DFT results

1. zincite (ZnO), complex of a nitrogen substitutional on oxygen and a sodium substitutional on zinc, charge -1, spin 1/2, about C3v symmetry, nucleus: Zn with 4 O at 1.97 to 2.00 Å, 2.89 Å from the atom with the most spin: r²SCAN on HSE06 geometries (remark: the isotropic part lacks core polarization) isotropic hyperfine coupling constant of ⁶⁷Zn -6.12 MHz, ⁶⁷Zn anisotropic hyperfine constant b (A∥ = a + 2b) 0.49 MHz
2. InGaZnO4 (space group P2/m), N on O's site next to N on O's site, Ga and Zn ordered in rows, charge -1, spin 1/2, on the O site with 2 Ga and 2 Zn at a mean 2.03 Å and the O site with 2 Ga and 2 Zn at a mean 2.03 Å, about C1 symmetry, nucleus: Zn with 1 N at 1.98 Å and 3 O at 1.98 to 2.01 Å, 1.98 Å from the atom with the most spin: DD-PBE0 on HSE06 geometries (remark: the isotropic part lacks core polarization) isotropic hyperfine coupling constant of ⁶⁷Zn -23.7 MHz, ⁶⁷Zn anisotropic hyperfine constant b (A∥ = a + 2b) -1.38 MHz
3. HfZrO4 (space group Pc), Zn on Hf's site, polar orthorhombic phase, Hf and Zr in alternate (001) planes, charge -1, spin 1/2, about C1 symmetry, nucleus: Zn with 6 O at 2.09 to 2.26 Å, part of the defect, 2.09 Å from the atom with the most spin: DD-PBE0 on HSE06 geometries (remark: this charge is never the stable one; the isotropic part lacks core polarization) isotropic hyperfine coupling constant of ⁶⁷Zn -14.7 MHz, ⁶⁷Zn anisotropic hyperfine constant b (A∥ = a + 2b) 0.65 MHz
4. diamond (C), substitutional zinc atom, charge +1, spin 3/2, about Td symmetry, nucleus: Zn with 4 C at 1.82 Å, part of the defect, 1.82 Å from the atom with the most spin: PBEsol on HSE06 geometries (remark: the isotropic part lacks core polarization) isotropic hyperfine coupling constant of ⁶⁷Zn -19.2 MHz, ⁶⁷Zn anisotropic hyperfine constant b (A∥ = a + 2b) 0.00 MHz